Computed values

We ran r2SCAN meta-GGA on an O atom (neighbours Ga at 1.83 Å (which has 3 O), In at 2.05 Å (4 O), In at 2.15 Å (6 O); 3.7 Å from the defect) at an O vacancy holding one H (charge 0; as H on metal; the missing O was bonded to 2 In and 1 Ga; nearest metals In at 2.0 Å, In at 2.1 Å, Ga at 2.2 Å, Ga at 3.4 Å and In at 3.5 Å) in amorphous InGaZnO4 (cooled at 270 K/ps) (remark: a learned potential made the glass; the structure isn't a minimum in HSE06; this form is never the stable one in HSE06) and found that its s-projected atomic spin population (PAW sphere) is 0.005 electrons and its np↑ − np↓ within the atomic PAW sphere is 0.076 electrons.